Simulation summary

compound, system, functional, remark, result
"rearranged form of amorphous HfO2 with F, then modified (added HF: 6.7 per nm²)", "recoil ejection of HfF5 from the surface, kick along the outward normal to the group HfF5 as a whole with ligands that it shared with its neighbours, which has 2 Hf-F and 3 F-Hf bonds to the surface and whose Hf lies 1.62 Å below the highest atom, 1.19 nm² cell at 0 K, one trajectory after a recoil of 12.83 eV", r2SCAN molecular dynamics, "may be off, as the trajectory didn't conserve energy well; a learned potential made the glass", height gain of the HfF5 after 17.8 fs 0.52 angstrom; height gain of the HfF5 after 37.3 fs 1.03 angstrom; height gain of the HfF5 after 58.3 fs 1.52 angstrom; height gain of the HfF5 after 79.3 fs 2.01 angstrom; height gain of the HfF5 after 101.8 fs 2.51 angstrom; height gain of the HfF5 after 125.8 fs 3.03 angstrom
α-quartz SiO2(10-10) with 7.6 vicinal ≡Si-OH per nm², "Cl atom (bonded to Hf; 4.6 Å above the adsorbate-free surface's top heavy atom) of intact adsorbed HfCl4, coverage 0.76 per nm²", PBEsol ΔSCF on r2SCAN+rVV10 geometries, not checked against measurements, chemical shift ΔEb of the chlorine 2p3/2 binding energy relative to chlorine bonded to hafnium in HfCl4 vapour -1.59 eV